{"formula": "V2TaNbC4", "sg": "Pmm2", "xc": "GGA-PBEsol", "volume per atom [Å³/atom]": 9.9}